Computed values

| formula | space group | system | functional | result |
|---|---|---|---|---|
| magnesium nickel oxide (Mg2NiO3) | Immm | uniaxial ε_[100] = -1.5%, ε⊥ = 0 | r2SCAN+rVV10 | largest local magnetic moment (spin contribution) 1.632 μ_B; E(ε) − E(0) 2.387 meV/atom; uniaxial stress σ (positive in tension) -5.684 GPa |
| NiSiO3 | R-3 | uniaxial ε_[0001] = -2.25%, ε⊥ = 0 | TASK | largest local magnetic moment (spin contribution) 1.686 μ_B |